clean monoclinic HfO2(001) surface, surface Hf atom (bonded to 5 O, and to Cl of the adsorbate; 0.6 Å below the adsorbate-free surface's top heavy atom) beside intact adsorbed ZrCl4, 0.95 nm⁻² coverage
functional: r2SCAN+rVV10
remark: the surface is metastable, as it has a lower form; partly dissociated, with a bond stretched by over 18%; a bond of the surface opens
shortest bond length Hf-O: 1.95 Å
longest bond length Hf-O: 2.51 Å
bond length Hf-Cl (to the adsorbate): 2.55 Å